CaFeGaO4 [Cmcm] was studied in r2SCAN+rVV10, where its largest spin moment on one atom equals 3.825 μB.